| crystal | space group | method | remark | result |
|---|---|---|---|---|
| CsRbZnI4 | P21/m | r²SCAN+rVV10 | - | theoretical band gap 3.64 eV |
| Y3AgZn | Cmcm | DFT (r2SCAN) | - | resistivity times mean free path along worst axis 39.0 ×10⁻¹⁶ Ω m² |
| Rh3Pt12Zn | P4/mmm | DFT (r2SCAN) | - | states at the Fermi level 1.22 per eV per atom |
| Mg2TeSe | P4/mmm | r²SCAN shifted to the HSE06 gap | - | theoretical onset above band gap 1.82 eV; onset of direct absorption at 10 per μm 3.62 eV; direct absorption at 589 nm 0.23 per μm; efficiency of an ideal solar cell 0.5 μm thick by direct absorption 5.5 % |
| CePtGa3 | I4mm | DFT (r2SCAN) | - | sizes of spin moments (with spin-orbit coupling, Ce) 0.92 μB |
| Sr4AgGa3 | Pmm2 | DFT (r2SCAN) | metallic, and in good metals electrons carry most of the heat | bulk over shear modulus 2.28; longitudinal sound speed 3.34 km/s; transverse sound speed 1.76 km/s; mean sound speed 1.97 km/s; Debye temperature 186 K; minimum lattice thermal conductivity 0.38 W/(m K) |
| Tl2MgSn2S6 | C2/m | r²SCAN+rVV10 | - | mean electron effective mass 0.47 m_e |
| Cs2Se5 | P212121 | DFT (r2SCAN) | - | r2SCAN gap without the coupling 1.13 eV |